DFT results

boron phosphide [Fmm2] by r²SCAN+rVV10 -> maximum zone-centre vibrational frequency of the computational cell 980.6 1/cm
MgCuZn2 [P4/mmm] by HSE03 -> computed band-gap energy 0.00 eV
Ti8Pb3Ge [Imm2] by MACE-MPA-0 (machine-learned potential) -> bulk modulus B 125 GPa
MgHgS2 [C2/m] by r2SCAN -> frequency of the lowest Γ-point optical mode (negative values denote imaginary frequencies) 41.05 1/cm
AgNi4Sc [F-43m] by PBEsol+SOC -> computed band-gap energy 0.00 eV
Sc3Na2RbS6 [Cm] by LDA -> computed band-gap energy 1.63 eV
Sn3InLa6 [Pmm2] by r2SCAN (remark: doubtful: it relaxed to a cell whose proportions differ from the given one's by over 8%) -> atomic volume 33.4 Å³ per atom
InPdLi2 [F-43m] by LDA -> DOS within ~0.2 eV of E_F 0.358 states/eV per atom, mean Fermi velocity ⟨v_F⟩ 9.058 10⁵ m/s